Calculated properties

[HSE06+D3(BJ)] cyclodecasulfur (S) (C2/c): calculated band-gap energy = 2.92 eV; vs experiment: S (Fddd): band gap 2.6 eV (300 K)
[HSE12s] Co4Pt4Ni (I4/mmm): calculated band-gap energy = 0.00 eV